Calculated properties

Cu(HO2)2(H2O)3(aq) + HO2⁻ = Cu(HO2)3(H2O)2⁻ + H2O, ligand, in any protonation state: peroxide by r2SCAN-D4/SMD//B3LYP-D4 with 12 explicit outer waters (remark: the same calculation in ωB97M-V/SMD missed its lab check; the method's mean absolute error on like measurements is 1.9 log units) -> log₁₀ K_bind (25 °C) 0.5
low-density amorphous InGaZnO4 (4.75 g/cm³), In atom (with a share of the trapped electrons; neighbours O at 2.13, 2.16, 2.16 and 2.20 Å; nearest metal In at 2.84 Å; 1.89 Å from the defect) at an O vacancy holding one H (charge -1; as H on metal; the missing O was bonded to 3 In; nearest metals In at 1.6 Å, In at 1.9 Å, In at 2.1 Å, Zn at 3.0 Å and Zn at 3.3 Å) by HSE06 on r2SCAN geometries (remark: such values missed their lab check, which had only other elements; a learned potential made the glass; it may ionize in a larger cell; metals trap two of the electrons, and in HSE06 such forms are almost never as stable as charge +1; the sign means little, as η is near 1) -> quadrupole coupling constant C_Q of ¹¹⁵In 140 MHz, η (EFG) 0.97
isolated W adatom on W(110) biaxially stretched by 1.5% by GGA-PBEsol (remark: the same calculation in r2SCAN+rVV10 missed its lab check on metal adatoms) -> Eb of the adatom relative to the free atom (negative = bound) -7.830 eV
diamond-cubic Ge (Fd-3m), Os on Ge's site, net spin 0 μB at charge 0 and 1 μB at charge -1 by HSE06 (remark: from an extrapolated curve; such values missed their lab check) -> Franck–Condon shift dFC in charge state -1, from the geometry of charge state 0 0.10 eV, mean number of phonons emitted (Huang–Rhys factor) on relaxing in charge state -1 from the charge 0 geometry 9.0
protolysis reaction Zn(C2H5)2(g) + CH3CH(CH3)OH(g) → Zn(CH3CH(CH3)O)(C2H5)(g) + C2H6(g) by ωB97X-D3(BJ) -> length of the first reactant's zinc–carbon bond undergoing reaction 1.96 Å, Zn–C Mayer bond order in the first reactant (reacting bond) 0.97, first reactant's Hirshfeld charge on zinc 0.48 e, length of the hydrogen–oxygen bond that reacts in the second reactant 0.96 Å, second-reactant Mayer bond order for the H–O bond that undergoes reaction 0.98
Cu2O(100) with 5.6 bridging OH per nm² (a model of copper's native oxide) versus amorphous SiO2 with 4.1 OH per nm², initial uptake of tricarbonyl(trimethylenemethane)ruthenium after the inhibitor butylphosphonic acid (100 Pa; a full layer wherever it stays), precursor at 10 Pa by transition-state theory on HSE06-D3(BJ)//r2SCAN+rVV10 (no better than guessing on published processes) (remark: r2SCAN+rVV10 missed its lab check on sticking probabilities; first steps on ideal surfaces, not a film's selectivity; one patch of a glass that a learned potential made; the reference surface relaxed to a lower form; the slab has a lower form; this approach missed its lab check on selectivity; uptake on SiO2 may be too high; uptake on oxidised Cu may be too low) -> log₁₀ of the uptake-rate ratio of oxidized Cu to SiO2 at 150 °C -67.6, log₁₀ of the uptake-rate ratio of oxidized Cu to SiO2 at 250 °C -54.5, log₁₀ of the uptake-rate ratio of oxidized Cu to SiO2 at 350 °C -45.6
B20 CoSi (P2_13, #198), r2SCAN-relaxed structure by HSE06 + Boltzmann transport with a constant mean free path (remark: the same calculation in r2SCAN missed its lab check; its Fermi surface is small, so slight doping could change this greatly; may not be converged) -> apparent carrier concentration from the magnitude of the mean Hall coefficient at 295 K 0.0328 ×10²² cm⁻³, Hall mobility per nm of mean free path at 295 K 5.90 cm² V⁻¹ s⁻¹
1T-HfS2, substitutional F impurity at the S site, atoms exchanged with reservoirs of the pure elements by HSE06 (remark: not checked against measurements) -> formation energy ΔEf with the Fermi level at the center of the bandgap -2.60 eV, equilibrium charge state for a mid-gap Fermi level 1 e, formation energy E_f of the defect with charge +1 for a Fermi level at the top of the valence band -3.51 eV, formation energy E_f of the defect with charge 0 for a Fermi level at the top of the valence band -1.75 eV
gaseous TMDSO, name: 1,1,3,3-tetramethyldisiloxane by binary-encounter-Bethe (BEB) theory on Hartree-Fock orbitals with an ωB97M-V threshold -> peak electron-impact total ionization cross section (TICS) 19.2 Å²
In3AlAs4 (P-43m), Ge on As's site, an ordered alloy by HSE06 (remark: not checked against measurements) -> most positive stable charge 0.00 e, lowest value of q among the stable charge states -1 e
hydroxylated m-ZrO2(-111) with 4.5 bridging OH/nm², reaction O-H* + MoCp2H2 → O-MoH2(C5H5)* + CpH (MoCp2H2 = bis(cyclopentadienyl)dihydridomolybdenum), 1.33 nm² slab cell, gas phase at 10 Pa by transition-state theory on optB88-vdW//r2SCAN+rVV10 (remark: r2SCAN+rVV10 missed its lab check on sticking probabilities; includes a rearrangement of the surface) -> lg(r_net / s⁻¹) per site, competing pathways excluded, T = 150 °C -5.7, lg(r_net / s⁻¹) per site, competing pathways excluded, T = 250 °C -4.8, lg(r_net / s⁻¹) per site, competing pathways excluded, T = 350 °C -4.1, lg(r_net / s⁻¹) per site, competing pathways excluded, T = 450 °C -3.6
atomic N adsorbed on hydroxylated anatase TiO2(001), with 4.7 terminal OH per nm², coverage 0.78 per nm², reacted: NH (with H from the surface, on O and Ti) by ωB97M-V//r2SCAN+rVV10 (remark: not checked against measurements; the real surface's reconstruction is left out; other products may be lower) -> adsorption energy with surface reaction, referenced to the gas-phase molecule (exothermic negative) -1.89 eV
Mo(110)-(2×1)-O (θ = 1/2, 3-fold hollow sites), surface Mo atom (bonded to H, 2 O and 10 Mo; 1.1 Å below the adsorbate-free surface's top heavy atom) beside reacted SiH3(NMe2) (split into C2H8NSi (on Mo and O) and H (on Mo)), areal coverage of 0.89 per square nanometer by PBEsol ΔSCF on r2SCAN+rVV10 geometries (remark: its lab check passed, but had no case like this; other products may be lower) -> Mo 3d5/2 core-level binding energy relative to EF (calibrated against one experimental peak) 228.27 eV, Mo 3d5/2 chemical shift referenced to the substrate's own Mo 3d5/2 line 0.37 eV
isolated slab with 8 metal-atom layers built from bulk ferroelectric Pca21 Hf0.5Zr0.5O2 in the (011) orientation, polar c axis, alternating Hf and Zr planes, 1×2 supercell, 1 F⁻ adsorbed on the positive surface and 1 O replaced by F on the negative surface per 75 Å² cell by r2SCAN+rVV10 (remark: not checked against measurements) -> relative polar displacement (film center/bulk, along P_bulk) 58 %, magnitude of the in-plane relative cation–anion displacement in the middle of the slab 0.107 Å, mid-slab polar offset of cations from anions in the direction of the positive surface 0.134 Å
amorphous SiO2 with 4.1 OH per nm², reaction OH* + CF3COOH → O2CCF3* + H2O, 1.45 nm² cell by ωB97M-V//r2SCAN+rVV10 (remark: not checked against measurements; one patch of a glass that a learned potential made; the slab has a lower form) -> ΔE, separated reactants → adsorbed products -0.51 eV, overall energy change of reaction from isolated reactants to isolated products 0.08 eV, ΔEr for non-interacting reactants going to non-interacting products, with the surface annealed -0.08 eV, reaction energy for desorption of the gaseous product 0.59 eV
breakup of surface-bound CHCHC into an adsorbed CHCC fragment and one hydrogen adatom on the scandium/silicon-terminated (010) face of ScSi (c the shortest axis, b the longest) by optB88-vdW//rev-vdW-DF2 (remark: not checked against measurements; the program warned about an electronic state) -> reaction energy with each species adsorbed separately 0.40 eV